According to PBEsol, Al1 Ca2 O6 Sb1 (C2/m) has a total (electronic + ionic) dielectric constant of 19.1. At the PET-OMAD-S+D3(BJ) (machine-learned potential) level, AlGaN2 (R3m) (+1.6% biaxial strain in the (0001) plane, other dimensions held) shows a strain energy per atom of 8.198 meV per atom and an average in-plane stress (tensile positive) of 7.362 GPa. At the PBEsol level, Al2 In3 Zr3 (P-62m) (remark: without LO-TO splitting) shows a highest Γ-point phonon frequency of 300 cm-1. According to PET-OMAD-S (machine-learned potential), Br5 Cl1 Pb2 Sr1 (Cm) has a V/N of 33.6 Å3/atom. At the PBEsol level, Ba2 Ca1 Cd1 Sr1 (P4/mmm) shows a C33 of 30.91 GPa, a C44 of 5.32 GPa, a Drude ħω_p (rms average over x, y and z) of 2.021 eV, an in-plane Drude plasma frequency of 2.072 eV, an intraband plasma energy for polarisation parallel to the c axis of 1.915 eV and a direction-averaged ρλ of 33.67 10⁻¹⁶ Ω m². At the HSE06 level, ScCuTe2 (P-421m) shows a θ_D^el of 244.1 K. According to r2SCAN+rVV10, Mo1 S6 V2 (R-3) (under uniaxial strain of +0.8% in the [11-20] direction) (remark: without LO-TO splitting) has a highest Γ-point phonon frequency of 443 cm-1. At the HSE06 level, SrCuTeF (P4/nmm) (-1.2% uniaxial strain along [100]) shows a computed energy band gap of 2.54 eV. At the HSE12s level, Al1 Cu1 Ni1 Ti1 (F-43m) (-0.5% biaxial strain parallel to (001)) shows a minimum optical phonon frequency ω_min at the Γ point (imaginary modes negative) of 133.4 cm-1. At the PBEsol level, ordered Ca0.5Sr0.5SbAs (Pm) shows a V/N of 26.4 Å3/atom. At the r2SCAN+rVV10 level, SnSTe (C2/m) (+1.6% biaxial strain in the (100) plane) shows a D(E) averaged from about 0.2 eV below to about 0.2 eV above E_F of 0.150 states/eV per atom, a strain energy per atom of 4.538 meV per atom and an average in-plane stress (tensile positive) of 1.573 GPa. At the PET-OMAD-S (machine-learned potential) level, Al1 Au1 Cu6 (P-6m2) (remark: without LO-TO splitting) shows a highest Γ-point phonon frequency of 275 cm-1.